{"compound": "Gd3SbO3", "space_group": "No. 12", "system": "under an applied pressure of 20 GPa", "method": "PBEsol", "remark": "not the ground state", "maximum distance from Gd to its first-shell neighbors [Å]": 2.515, "relative volume variation [%]": -15.94}
{"compound": "Gd4PtHg2Ga", "space_group": "No. 47", "system": "uniaxial strain ε = -2.25% along [010]", "method": "PBEsol", "maximum distance from Gd to its first-shell neighbors [Å]": 3.626, "average lateral strain [%]": 0.832}